| Compound | Symmetry | Method | Remark | Formation energy from the elements [eV per atom] |
|---|---|---|---|---|
| Al3Pd4La | C2/m, no. 12 | DFT (PBEsol) | doubtful: it relaxed to a cell whose proportions differ from the given one's by over 8% | -0.87 |
| SnSSe | P63mc, no. 186 | rev-vdW-DF2 | - | -0.41 |
| In2La | P6/mmm, no. 191 | DFT (PBEsol) | - | -0.55 |
| ZrTiSi | Pnma | DFT (PBEsol) | - | -0.81 |
| NiRu2CoLa2 | C2/m, no. 12 | r2SCAN meta-GGA | - | -0.19 |
| In2Al5P3Sb4 | R3m | PET-OMat-S (machine-learned potential) | - | -0.21 |
| WAs2 | C2/m, no. 12 | r2SCAN meta-GGA | - | -0.07 |
| PtRb4As2 | R-3m, no. 166 | r2SCAN meta-GGA | - | -0.50 |
| Ni7Fe3 | C2/m, no. 12 | PET-OMat-S (machine-learned potential) | - | -0.07 |
| In4BAs3Sb2 | R3m, no. 160 | r2SCAN meta-GGA | - | -0.08 |
| Hf2N2Se | P-3m1 | SevenNet-0+D3(BJ) (machine-learned potential) | - | -1.82 |
| CrV7 | I4/mmm, no. 139 | MACE-MPA-0 (machine-learned potential) | - | -0.02 |
| tetragonal GaMn3 | - | MACE-MPA-0 (machine-learned potential) | not the ground state; doubtful: it relaxed to a cell whose proportions differ from the given one's by over 8% | -0.06 |
| La4Co4AlGa | C2 | HSE06 hybrid DFT | doubtful: it relaxed to a cell whose proportions differ from the given one's by over 8% | -0.01 |
| MgGe2 | P6/mmm, no. 191 | HSE06 hybrid DFT | doubtful: it relaxed to a cell whose proportions differ from the given one's by over 8% | 0.12 |
| FeCo5Au2N2 | I4/mmm | PET-OMat-S (machine-learned potential) | - | -0.03 |
| PdPt2Ru8Mn | Amm2, no. 38 | MACE-MPA-0 (machine-learned potential) | not the ground state | 0.08 |
| AuMgRbTe2 | Cmme, no. 67 | r2SCAN meta-GGA | - | -0.89 |
| Al3Cu2Pt | P-3m1, no. 164 | RPA@r2SCAN | - | -0.50 |
| C4H8N2O2S | P-1 | r2SCAN+D4 | - | -0.18 |
| Ti2N2Se | P-3m1, no. 164 | MACE-MPA-0 (machine-learned potential) | - | -1.33 |
| cubic Laves phase Co2Ta | - | OFR2 | - | -0.22 |
| C6HI2N3O6 | C2 | N12 | doubtful: it includes the strain energy of another functional's geometry | 0.03 |
| AlGa | R-3m | DFT (PBEsol) | - | 0.02 |